[DFT (r2SCAN)] Co2NiIr2Al5 (P1), Cm order: calculated E_g = 0.00 eV